Computed values

When Sc6PdPt5 in Cmmm is calculated with DFT (r2SCAN), the real part of the dielectric function at 633 nm is -5.8 and the imaginary part of the dielectric function at 633 nm is 7.1.
When BaNiZn4 in Immm is calculated with DFT (r2SCAN), the real part of the dielectric function at 633 nm is -6.2 and the imaginary part of the dielectric function at 633 nm is 15.
We ran DFT (r2SCAN) on Ni2AuAl in P4/mmm and found that its real part of the dielectric function at 633 nm is -8.9 and its imaginary part of the dielectric function at 633 nm is 22.
We ran DFT (r2SCAN) on TaIrAl in I4mm and found that its real part of the dielectric function at 633 nm is 13 and its imaginary part of the dielectric function at 633 nm is 20.
We ran DFT (r2SCAN) on YRh2Bi2 in Pmmn and found that its real part of the dielectric function at 633 nm is 0.98 and its imaginary part of the dielectric function at 633 nm is 21.
When La2CuGa3 in P-6m2 is calculated with DFT (r2SCAN), the real part of the dielectric function at 633 nm is -2.0 and the imaginary part of the dielectric function at 633 nm is 14.
We ran DFT (r2SCAN) on LaPdPt in Imma and found that its real part of the dielectric function at 633 nm is -1.2 and its imaginary part of the dielectric function at 633 nm is 23.
When Co2TaTe6 in C2/m is calculated with r2SCAN+rVV10, the real part of the dielectric function at 633 nm is 2.1 and the imaginary part of the dielectric function at 633 nm is 17.